Calculated properties

crystal, space group, functional, remark, mixing energy relative to ZrNbSn₂Te₈ and ZrNbSn₂Se₈ in the Pm structure [meV/atom]
ZrNbSn₂Te₄Se₄, Pm, DFT-LDA, doubtful: it includes the strain energy of another functional's geometry, -1.386